DFT results

Formula, Symmetry, System, Functional, Remark, Result, experiment
molybdenum chromium tantalum nitride (Mo2CrTaN4), "P-3m1, No. 164", in the Mo2CrRuN4 lattice, DFT (r2SCAN), -, C33 868.2 GPa; C44 254.0 GPa; Poisson's ratio (Hill) 0.253; longitudinal sound velocity vl (polycrystalline) 8.268 km s⁻¹; transverse sound velocity vt of the polycrystalline aggregate 4.756 km s⁻¹; θD from elastic constants 742.4 K, -
bismuth gallium tungsten oxide (BiGaWO6), "P312, No. 149", -, DFT-PBEsol, -, C33 165.7 GPa; C44 67.74 GPa; Poisson's ratio (Hill) 0.313; longitudinal sound velocity vl (polycrystalline) 5.284 km s⁻¹; transverse sound velocity vt of the polycrystalline aggregate 2.756 km s⁻¹; θD from elastic constants 393.6 K, -
Hf4AuCu2Ga, R-3m, -, DFT-PBEsol, -, C33 215.6 GPa; C44 24.49 GPa; Poisson's ratio (Hill) 0.408; longitudinal sound velocity vl (polycrystalline) 3.709 km s⁻¹; transverse sound velocity vt of the polycrystalline aggregate 1.464 km s⁻¹; θD from elastic constants 190.5 K, -
vanadium silver selenide (V6AgSe8), "R-3, No. 148", -, DFT (r2SCAN), -, C33 187.4 GPa; C44 14.30 GPa; Poisson's ratio (Hill) 0.363; longitudinal sound velocity vl (polycrystalline) 4.064 km s⁻¹; transverse sound velocity vt of the polycrystalline aggregate 1.885 km s⁻¹; θD from elastic constants 236.0 K, -
yttrium phosphide (Y2P), "P4/nmm, No. 129", -, DFT-PBEsol, -, C33 194.7 GPa; C44 51.63 GPa; Poisson's ratio (Hill) 0.224; longitudinal sound velocity vl (polycrystalline) 5.419 km s⁻¹; transverse sound velocity vt of the polycrystalline aggregate 3.233 km s⁻¹; θD from elastic constants 377.6 K, -
Ru-Ni-Al compound RuNi3Al4, "P4/mmm, No. 123", -, DFT (r2SCAN), -, C33 271.6 GPa; C44 135.0 GPa; Poisson's ratio (Hill) 0.268; longitudinal sound velocity vl (polycrystalline) 7.026 km s⁻¹; transverse sound velocity vt of the polycrystalline aggregate 3.953 km s⁻¹; θD from elastic constants 569.6 K, -
CaPb2S3, P-3m1, -, DFT (LDA), -, C33 100.4 GPa; C44 54.29 GPa; Poisson's ratio (Hill) 0.270; longitudinal sound velocity vl (polycrystalline) 4.236 km s⁻¹; transverse sound velocity vt of the polycrystalline aggregate 2.379 km s⁻¹; θD from elastic constants 273.4 K, -
ferroelectric LiTaO3, R3c, -, DFT-PBEsol, -, C33 276.0 GPa; C44 97.94 GPa; Poisson's ratio (Hill) 0.219; longitudinal sound velocity vl (polycrystalline) 5.846 km s⁻¹; transverse sound velocity vt of the polycrystalline aggregate 3.507 km s⁻¹; θD from elastic constants 527.1 K, "C33 275 GPa (single crystal, 298 K, constant field), C44 94 GPa (single crystal, 298 K), Poisson's ratio 0.207 (trigonal, 298 K, Hill average of measured adiabatic single-crystal elastic constants), longitudinal speed of sound 6.19 km/s (acoustic velocity for backward Brillouin scattering), transverse speed of sound 3.514 km/s (trigonal, 298 K, Hill average of measured adiabatic single-crystal elastic constants), Debye temperature 504 K (single crystal, from elastic constants, tantalum-rich crystal, from measured elastic constants)"
calcium cobalt germanide (CaCoGe), "P4/nmm, No. 129", -, HSE12s, -, C33 61.03 GPa; C44 39.33 GPa; Poisson's ratio (Hill) 0.189; longitudinal sound velocity vl (polycrystalline) 4.950 km s⁻¹; transverse sound velocity vt of the polycrystalline aggregate 3.065 km s⁻¹; θD from elastic constants 377.9 K, -
Ag2TeI6, "R-3, No. 148", -, HSE06+D3, -, C33 10.73 GPa; C44 3.18 GPa; Poisson's ratio (Hill) 0.295, -
SrAg2SeTe, "P3m1, No. 156", -, rev-vdW-DF2, -, C33 69.26 GPa; C44 4.10 GPa; Poisson's ratio (Hill) 0.399; longitudinal sound velocity vl (polycrystalline) 3.095 km s⁻¹; transverse sound velocity vt of the polycrystalline aggregate 1.267 km s⁻¹; θD from elastic constants 141.6 K, -
yttrium bismuth oxide (Y2BiO2), "I4/mmm, No. 139", -, DFT (r2SCAN), -, C33 118.9 GPa; C44 22.17 GPa; Poisson's ratio (Hill) 0.290; longitudinal sound velocity vl (polycrystalline) 4.261 km s⁻¹; transverse sound velocity vt of the polycrystalline aggregate 2.317 km s⁻¹; θD from elastic constants 282.5 K, "Debye temperature 256 K (polycrystal, calorimetric, nominal x = 1.6 sample, low-temperature fit, specific heat)"
Ti4AlC2O, P-6m2, on the lattice of Ti4GaC2O, hybrid DFT (HSE06), -, C33 394.0 GPa; C44 136.2 GPa; Poisson's ratio (Hill) 0.192; longitudinal sound velocity vl (polycrystalline) 9.235 km s⁻¹; transverse sound velocity vt of the polycrystalline aggregate 5.703 km s⁻¹; θD from elastic constants 827.3 K, -
Mg-Al compound Mg8Al, "I4/mmm, No. 139", -, DFT-PBEsol, -, C33 60.22 GPa; C44 27.28 GPa; Poisson's ratio (Hill) 0.273; longitudinal sound velocity vl (polycrystalline) 6.076 km s⁻¹; transverse sound velocity vt of the polycrystalline aggregate 3.396 km s⁻¹; θD from elastic constants 403.4 K, -
V2PdNi3, P4/mmm, -, hybrid DFT (HSE06), -, C33 309.1 GPa; C44 98.92 GPa; Poisson's ratio (Hill) 0.357; longitudinal sound velocity vl (polycrystalline) 5.839 km s⁻¹; transverse sound velocity vt of the polycrystalline aggregate 2.753 km s⁻¹; θD from elastic constants 403.6 K, -
MoNi4, I4/m, -, DFT-PBEsol, -, C33 339.4 GPa; C44 147.9 GPa; Poisson's ratio (Hill) 0.320; longitudinal sound velocity vl (polycrystalline) 6.323 km s⁻¹; transverse sound velocity vt of the polycrystalline aggregate 3.250 km s⁻¹; θD from elastic constants 484.0 K, -
tantalum palladium antimonide (Ta2PdSb3), "P-4m2, No. 115", in the Hf2PdSb3 lattice, DFT (r2SCAN), -, C33 170.3 GPa; C44 41.03 GPa; Poisson's ratio (Hill) 0.291; longitudinal sound velocity vl (polycrystalline) 3.854 km s⁻¹; transverse sound velocity vt of the polycrystalline aggregate 2.091 km s⁻¹; θD from elastic constants 247.7 K, -
Cr8Pt, I4/mmm, on the lattice of V8Pt, DFT (r2SCAN), -, C33 263.1 GPa; C44 56.36 GPa; Poisson's ratio (Hill) 0.304; longitudinal sound velocity vl (polycrystalline) 5.307 km s⁻¹; transverse sound velocity vt of the polycrystalline aggregate 2.818 km s⁻¹; θD from elastic constants 394.9 K, -
rhodium nickel silicide (Rh4NiSi2), "R-3m, No. 166", -, hybrid DFT (HSE06), -, C33 362.7 GPa; C44 109.7 GPa; Poisson's ratio (Hill) 0.323; longitudinal sound velocity vl (polycrystalline) 6.277 km s⁻¹; transverse sound velocity vt of the polycrystalline aggregate 3.211 km s⁻¹; θD from elastic constants 454.5 K, -
ZnAl2GeN4, I-42m, -, optPBE-vdW, -, C33 258.1 GPa; C44 154.2 GPa; Poisson's ratio (Hill) 0.248; longitudinal sound velocity vl (polycrystalline) 8.380 km s⁻¹; transverse sound velocity vt of the polycrystalline aggregate 4.850 km s⁻¹; θD from elastic constants 715.8 K, -
TaV2N3, R32, -, hybrid DFT (HSE06), -, C33 979.9 GPa; C44 274.6 GPa; Poisson's ratio (Hill) 0.207; longitudinal sound velocity vl (polycrystalline) 8.632 km s⁻¹; transverse sound velocity vt of the polycrystalline aggregate 5.248 km s⁻¹; θD from elastic constants 824.7 K, -
Nb-Ir compound NbIr2, "P6/mmm, No. 191", -, hybrid DFT (HSE06), doubtful, C33 472.2 GPa, -
Mo-Ir-Al compound MoIr3Al2, "P4/mmm, No. 123", -, DFT-PBEsol, -, C33 369.3 GPa; C44 184.0 GPa; Poisson's ratio (Hill) 0.267; longitudinal sound velocity vl (polycrystalline) 5.718 km s⁻¹; transverse sound velocity vt of the polycrystalline aggregate 3.225 km s⁻¹; θD from elastic constants 445.5 K, -
yttrium scandium selenide (YScSe), "P4/nmm, No. 129", -, DFT (r2SCAN), -, C33 139.0 GPa; C44 55.82 GPa; Poisson's ratio (Hill) 0.233; longitudinal sound velocity vl (polycrystalline) 5.155 km s⁻¹; transverse sound velocity vt of the polycrystalline aggregate 3.042 km s⁻¹; θD from elastic constants 358.6 K, -